Simulation summary

Q: What does CCSD(T)//ωB97X-D3(BJ) give for the gas-phase dissociative ionization e⁻ + GaMe3(OH2) → GaMe3⁺ + H2O + 2 e⁻ (remark: not checked against measurements)?
A: The 0 K thermochemical limit for the reaction is 9.05 eV.

Q: What does B2GP-PLYP-D3(BJ)//ωB97X-D3(BJ) give for the gas-phase dissociative ionization e⁻ + TeH(tBu) → Te(tBu) + H⁺ + 2 e⁻ (remark: not checked against measurements)?
A: The 0 K thermochemical limit for the reaction is 16.22 eV.

Task: estimate the PBE0-D3(BJ)//ωB97X-D3(BJ) result for the gas-phase dissociative electron attachment e⁻ + Fe(CO)2(NO)2 → Fe(CO)2(NO)⁻ + NO (remark: not checked against measurements; a ground state's spin is unsure).
Answer: 0 K thermochemical limit for the reaction 0.01 eV

Q: What does ωB97M-V//ωB97X-D3(BJ) give for the gas-phase dissociative electron attachment e⁻ + La(SMe)3 → La(SMe)2⁻ (rearranged) + SMe (remark: not checked against measurements)?
A: The 0 K thermochemical limit for the reaction is 2.99 eV.

Task: estimate the CCSD(T)//ωB97X-D3(BJ) result for the gas-phase electron-impact dissociative ionization HI + e⁻ → H⁺ + I + 2e⁻ (remark: not checked against measurements).
Answer: 0 K thermochemical limit for the reaction 16.56 eV

Task: estimate the B2GP-PLYP-D3(BJ)//ωB97X-D3(BJ) result for the dissociative attachment process e + POBr2 → O + PBr2⁻ in the gas phase (remark: not checked against measurements).
Answer: 0 K thermochemical limit for the reaction 3.05 eV

Q: What does PBE0-D3(BJ)//ωB97X-D3(BJ) give for the gas-phase electron-impact dissociative ionization e + CI4 → CI3⁺ + I + 2e?
A: The 0 K thermochemical limit for the reaction is 8.99 eV.

Task: estimate the r²SCAN-D4//ωB97X-D3(BJ) result for the gas-phase ion-pair formation e⁻ + SnH2(AsH3) → SnH2⁻ + AsH3⁺ + e⁻ (remark: not checked against measurements).
Answer: 0 K thermochemical limit for the reaction 8.96 eV